Calculated properties

crystal, symmetry, theory, shear modulus μ [GPa], modulus of elasticity in tension [GPa], Poisson's ratio (μ), density [g/cm3], B [GPa], AU
monoclinic Ca₂ScTaO₆, P2₁/m, DFT-r2SCAN, 96.7, 243, 0.26, 5.46, 166, 0.07
triclinic C₈H₁₆CuN₈Pt, P-1, r²SCAN+rVV10, 6.7, 17.2, 0.29, 2.46, 13.2, 2.5
tetragonal La₃Al₂O₇, I4/mmm, DFT-r2SCAN, 107, 271, 0.26, 6.73, 189, 0.12
orthorhombic Ba₄YMo₃O₁₂, Immm, r²SCAN+U, 88.7, 224, 0.26, 6.51, 157, 0.23